DFT results

Calculations on Al2CuAg3 (space group P3m1) with OFR2 yield a density of states N(E) averaged over approximately E_F ± 0.4 eV of 0.296 states/eV per atom.

With r²SCAN, we obtain for the (001) surface of MnNi2 (space group I41/amd) (21.5 Å film) a calculated energy band gap of 0.00 eV.

With r²SCAN, we obtain for Cu3AgNi(11-20) (space group R3m) (5.2 Å thick) a net spin moment of 0.13 μB/atom.

With r²SCAN, we obtain for PtCoFe6 (space group P4/mmm) an average volume per atom of 12.3 Å3/atom.

With r²SCAN, we obtain for Bi2GaHf6 (space group P-62m) an average volume per atom of 21.9 Å3/atom.

Calculations on the (11-20) surface of CaAu2AgAl2 (space group P-3m1) (6.6 Å film) with r2SCAN+SOC yield a density of states N(E) averaged over approximately E_F ± 0.2 eV of 0.443 states/eV per atom.

Calculations on Os2B3(10-10) (space group P63/mmc) (10.1 Å thick) with r²SCAN yield an E_surf of 2.67 J/m2.

With GGA-PBEsol, we obtain for Ir5Co4 (space group I4/mmm) (remark: not the ground state) an average volume per atom of 12.6 Å3/atom.